Computed values

formula	space group	method	hole mass in the heaviest direction [mₑ]	holes' distance to the next band at their edge [eV]	electrons' least distance to the next band, among the states near their edge [eV]	holes' least distance to the next band, among the states near their edge [eV]
BaMgTe2	R-3m, #166	r2SCAN+rVV10	0.73	0.32	0.74	0.23